Computed values

Q: What does rev-vdW-DF2 give for HCHO* → CH2* + O* on Ru(0001) at an hfac precoverage of 1.3 nm⁻² (1.59 nm² cell, hfac: hexafluoroacetylacetonate) (remark: this method missed its lab check on clean surfaces' barriers)?
A: The activation energy (Ea) relative to the adsorbed reactant state is 0.88 eV and the reverse Ea relative to isolated adsorbed products is 2.12 eV.

Q: What does rev-vdW-DF2//r2SCAN+rVV10 give for the reaction O-H* + Si2Cl6 → O-Si(SiCl3)Cl2* + HCl (first ligand exchange; SiCl3 = trichlorosilyl) on monoclinic ZrO2(-111) bearing 4.5 bridging OH per nm² (hydroxylated) (periodic cell with a 1.33 nm² cross section) (remark: not checked against measurements)?
A: The E_rxn (non-interacting reactants to non-interacting products) is -1.11 eV and the ΔE from infinitely separated reactants to infinitely separated products for the best of the sites tested is -1.26 eV.